Calculated properties

MnZrO3 (R-3) was studied in AM05, where its magnetic moment equals 0.00 μB/atom.

monoclinic La4 Ni1 O7 (C2/m) was studied in r2SCAN meta-GGA, where its magnetic moment equals 0.00 μB/atom.